{"formula": "SrMgZn2Al2", "sg": "P-3m1", "xc": "r²SCAN", "V/N [Å^3/atom]": 21.3}
{"formula": "ZrPtSn", "sg": "F-43m", "case": "ε_[001] = +3%, uniaxial", "xc": "BEEF-vdW", "V/N [Å^3/atom]": 22.4}
{"formula": "Sc3RuAg2", "sg": "P4/mmm", "case": "ε_[001] = -1%, uniaxial", "xc": "r²SCAN", "V/N [Å^3/atom]": 18.6}
{"formula": "inverse Heusler Mn2FeAl", "xc": "LDA", "remark": "doubtful", "magnetic moment per atom [μ_B/atom]": 0.30}
{"formula": "Y2CS", "sg": "R3m", "xc": "MS1", "formation energy [eV atom⁻¹]": -1.35}
{"formula": "TiMnCoSn", "sg": "F-43m", "case": "(001) biaxial strain, ε∥ = +3%, ε⊥ = 0", "xc": "LDA", "D(E) averaged from about 0.2 eV below to about 0.2 eV above EF [states/eV per atom]": 0.354, "average Fermi velocity [10⁵ m/s]": 1.563, "E_strain [meV/atom]": 32.09, "mean in-plane normal stress in the tension-positive convention [GPa]": 12.84}
{"formula": "CsCl-type RhZr", "xc": "SOGGA11", "remark": "without LO-TO splitting", "highest-frequency Γ mode without LO–TO splitting [cm⁻¹]": 118}
{"formula": "InB3As2Sb2", "sg": "C2", "xc": "PET-OMat-S (machine-learned potential)", "formation energy [eV atom⁻¹]": 0.33}
{"formula": "Ti3Ta2NbFe3Ru3", "sg": "Cmm2", "xc": "PBEsol", "remark": "without LO-TO splitting", "highest-frequency Γ mode without LO–TO splitting [cm⁻¹]": 320}
{"formula": "SrAgSi", "sg": "I-4m2", "xc": "r²SCAN", "bulk resistivity × MFP, c direction [10⁻¹⁶ Ω m²]": 24.52}
{"formula": "MgZrRuRh", "sg": "P4mm", "xc": "PBEsol", "lowest zone-center optical phonon frequency (negative if imaginary) [cm⁻¹]": 132.4, "phonon-limited in-plane resistivity ρab at room temperature [μΩ·cm]": 8.508, "phonon-limited resistivity along the c axis at room temperature [μΩ·cm]": 7.186, "λep": 0.165, "electron mean free path at room temperature [nm]": 17.17}
{"formula": "InAlS2", "sg": "Cm", "xc": "LDA", "remark": "without LO-TO splitting", "highest-frequency Γ mode without LO–TO splitting [cm⁻¹]": 505}